Calculated properties

r2SCAN+rVV10 gives the reaction S-S + H2O → S-OH + H-S of one molecule with one S-S bond in GeS2 (amorphous) (at one 2.06 Å bond picked for a low transition state, with the attacked S bonded to 1 S and 1 Ge, and the leaving S to 1 S and 1 Ge at an angle of 100° to the bond, with the molecule beside it, before it reacts) (remark: a learned potential made the glass) a net atomic charge on the attacked S (Bader) of -0.32 e, a Bader charge on the leaving S atom of -0.30 e, a Bader charge on the O atom of the molecule of -1.23 e and a Bader charge on the transferred H atom of 0.61 e.